Computed values

compound	symmetry	method	result
CdBe$_7$Ge$_8$N$_{16}$	P1	r2SCANh	ρ 5.29 g/cm³; E$_{hull}$ (compound itself excluded from the hull) 56 meV/atom
Bi$_3$CuO$_6$	P2/c	r2SCAN+U	ρ 8.56 g/cm³
La$_2$LuAlSi$_2$O$_{10}$	P$\bar{1}$	r²SCAN	ρ 5.71 g/cm³; E$_{hull}$ (compound itself excluded from the hull) 63 meV/atom; cohesive energy (E$_{coh}$) 6.81 eV per atom
In$_4$ZrSe$_6$	P$\bar{3}$m1	r2SCAN+rVV10	ρ 5.45 g/cm³; E$_{hull}$ (compound itself excluded from the hull) 13 meV/atom; cohesive energy (E$_{coh}$) 3.87 eV per atom
Sr$_7$O(AsO$_4$)$_4$	R$\bar{3}$m	r²SCAN	ρ 4.44 g/cm³; E$_{hull}$ (compound itself excluded from the hull) 76 meV/atom; cohesive energy (E$_{coh}$) 5.06 eV per atom
Si$_2$TeO$_7$	P$\bar{3}$1c	r2SCAN+U	ρ 3.60 g/cm³; E$_{hull}$ (compound itself excluded from the hull) 19 meV/atom
Ni$_4$Al$_5$O	P$\bar{4}$m2	r²SCAN	ρ 5.37 g/cm³; E$_{hull}$ (compound itself excluded from the hull) 122 meV/atom; cohesive energy (E$_{coh}$) 4.93 eV per atom; density of states at the Fermi level 0.34 per eV per atom
RuOsP$_4$	P2/m	r2SCAN+rVV10	ρ 7.87 g/cm³; E$_{hull}$ (compound itself excluded from the hull) 0 meV/atom; cohesive energy (E$_{coh}$) 5.55 eV per atom